4H-Ag (space group P63/mmc) (-2% biaxial strain in the (0001) plane) was studied in GFN1-xTB (tight binding), where its strain energy equals 6.851 meV per atom and its average in-plane stress (tensile positive) equals -3.042 GPa.
ordered LiGaSe₁.₅Te₀.₅ (space group C2, #5) (+2% biaxial strain in the (010) plane, other dimensions held) was studied in GGA-PBEsol, where its strain energy equals 4.837 meV per atom and its average in-plane stress (tensile positive) equals 1.519 GPa.
ordered Mg₀.₂Cd₀.₈Te (space group I4̄m2, #119) (-2% biaxial strain in the (001) plane) was studied in GGA-PBEsol, where its strain energy equals 3.459 meV per atom and its average in-plane stress (tensile positive) equals -0.828 GPa.
Within PET-OMAD-S+D3(BJ) (machine-learned potential), TiHf₂S₅Se (space group Cm, #8) (+3% uniaxial strain along [100]) is found to have a strain energy of 2.662 meV per atom and a uniaxial stress σ (positive in tension) of 1.353 GPa.
SrRu2O6 (space group P-31m) (-1.5% biaxial strain in the (0001) plane) was studied in PET-MAD-S 1.6+D3(BJ) (machine-learned potential), where its strain energy equals 4.664 meV per atom and its average in-plane stress (tensile positive) equals -3.772 GPa.
Zn4SeSPo2 (space group I-4) (+2% uniaxial strain along [110]) was studied in r²SCAN, where its strain energy equals 2.061 meV per atom and its uniaxial stress σ (positive in tension) equals 1.266 GPa.
CuIn (space group P63/mmc) (-1.5% uniaxial strain along [1-100]) was studied in MACE-MPA-0 (machine-learned potential), where its strain energy equals 0.313 meV per atom and its uniaxial stress σ (positive in tension) equals -0.360 GPa.
Within PET-OMAD-S (machine-learned potential), strontium copper oxide (SrCu₂O₂) (space group I4₁/amd, #141) (+2% uniaxial strain along [001], other dimensions held) is found to have a strain energy of 3.291 meV per atom and a uniaxial stress σ (positive in tension) of 3.588 GPa.